{"formula": "GeSc2SeTe3", "sg": "Imm2", "case": "(010) face, slab thickness = 5.9 Å", "xc": "PBE", "average distance from each atom to its closest neighbor [Å]": 2.717, "film thickness t from the outermost nuclear positions [Å]": 3.746, "minimum interatomic distance [Å]": 2.562}
{"formula": "L12 PtNi3", "sg": "Pm-3m", "case": "(111) face, slab thickness = 6.3 Å", "xc": "PBEsol", "remark": "doubtful", "electronic density of states near the Fermi level (within about 0.2 eV) [states/eV per atom]": 1.870}
{"formula": "SiO2", "case": "thin (100)-oriented layer, roughly 13 Å in thickness, outermost O sites occupied by Se", "xc": "PBEsol+D3(BJ)", "vacuum work function [eV]": 3.62}
{"formula": "WCrN2", "sg": "R3", "xc": "PET-OMat-S (machine-learned potential)", "ΔHf [eV atom⁻¹]": -0.42}
{"formula": "zirconium chromium nitride ZrCr2N3", "sg": "Fmmm", "case": "neutral Va_N (next to 5 Cr and 1 Zr), supercell of 24 atoms", "xc": "PBEsol", "mean outward relaxation of the nearest neighbours around the defect [Å]": 0.059, "largest displacement of a host atom [Å]": 0.079}
{"formula": "BiSbSTe2", "sg": "R3m", "case": "sheet, 2 layers", "xc": "PBE+D3", "remark": "doubtful", "ionization potential (IP) [eV]": 4.67}
{"formula": "platinum nickel silicide PtNiSi2", "sg": "Pmc21", "case": "(010) face, slab thickness = 5.9 Å", "xc": "PBE", "vacuum work function [eV]": 4.74}
{"formula": "sodium niobium sulfide NaNbS2", "sg": "P63/mmc", "case": "Mg_Na, 1 of 8 replaced", "xc": "r2SCAN", "computed widest band gap in the vicinity of the Fermi level [eV]": 0.445, "computed energy gap between occupied and unoccupied states [eV]": 0.000}
{"formula": "rock salt InN", "case": "neutral In_i, N-rich case, periodic cell with 32 atoms", "xc": "SevenNet-l3i5 (machine-learned potential)", "E_f [eV]": 5.61}
{"formula": "Sr2F3Cl", "sg": "R3m", "xc": "PBE+D3(BJ)", "effective mass of electrons [m₀]": 0.50}
{"formula": "cesium platinum carbide Cs2PtC2", "sg": "P-3m1", "case": "(11-20) face, slab thickness = 11.2 Å", "xc": "r2SCAN", "CBM depth below vacuum [eV]": 0.72}
{"formula": "niobium tungsten selenide NbWSe4", "sg": "P-6m2", "case": "P_Se (next to 3 W), with 25% phosphorus", "xc": "optB88-vdW", "remark": "doubtful", "electronic density of states near the Fermi level (within about 0.4 eV) [states/eV per atom]": 0.668}
{"formula": "La-Co-Ni-Zn compound LaCo2Ni2Zn", "sg": "Ama2", "xc": "optB88-vdW", "remark": "doubtful: it includes the strain energy of another functional's geometry", "ΔHf [eV atom⁻¹]": -0.20}
{"formula": "Ge2Si7C", "sg": "Cm", "case": "neutral Ge-on-Si antisite (site 5 of 7), 30-atom cell", "xc": "GFN1-xTB (tight binding)", "electronic density of states near the Fermi level (within about 0.4 eV) [states/eV per atom]": 0.152}
{"formula": "LuSH", "sg": "P4/nmm", "case": "neutral Va_H, 24-atom supercell, elemental reference states", "xc": "PET-OMat-S+D3(BJ) (machine-learned potential)", "E_f [eV]": 1.35}
{"formula": "In4Al2PAs5", "sg": "Cm", "xc": "PW91", "harmonic mean of the directional hole effective masses [m₀]": 0.086}